Calculated properties

## interstitial C defect in the near-interface region of a SiO<sub>2</sub>/4H-SiC(1-100) stack, 0.6 Å into the amorphous SiO2 from interface 2, bonded to 1 O + 1 Si at charge +2, bonded to 3 Si at charge -2
HSE06 results
remark: one site in one model; one charge is only metastable; this method missed its lab check; includes rebonding
vertical level above valence band of 4H-SiC (charge +2 to +1): 2.44 eV
relaxation energy after the vertical transition (charge +2 to +1): 2.74 eV
mass-weighted displacement ΔQ between the charge states (+2/+1): 7.5 amu^½ Å